Calculated properties

We ran PBEsol on Mo3RhAl4 in Cmmm and found that its formation enthalpy is -0.3 eV/atom.